Q: What does a mean-field microkinetic model on rev-vdW-DF2 (worse than guessing on published processes) give for ABC-type thermal ALD of Mo on Mo(110) (A = Mo(CH2CHCH2)4, B = O3, C = H2) (doses: 10 Pa for 2 s then 100 Pa for 10 s then 100 Pa for 10 s, with 5 s purges) (remark: this model missed its lab check; the precursor already loosens a ligand as it lands; the model has no sink for the precursor's carbon, so any that stays limits growth; saturation is unsure, as dense layers rebuild the surface; no growth of Mo, with solid MoO2 favoured; that may be false, as this functional puts deposition too far uphill)?
A: The net Mo growth per cycle (100 °C) is 0.00 atoms/nm² and the net Mo growth per cycle (200 °C) is 0.00 atoms/nm².